We ran PBEsol with spin–orbit coupling + Boltzmann transport on fcc iridium (111) surface with 7.8 carbon atoms per square nanometer, deposited at random sites and annealed (averaged over 2 configurations, surface cell area 102 Å²) (remark: the same calculation in r2SCAN missed its lab check) and found that its surface diffuseness 1 − p (0 = fully specular) is 0.847 and its slope of film resistivity versus inverse thickness per surface, thick-film limit is 5.28 μΩ cm nm.